Q: What does r²SCAN+rVV10 give for trigonal NaCdAcBr$_{6}$ in P$\bar{3}$1c?
A: The calculated electronic band gap is 3.85 eV.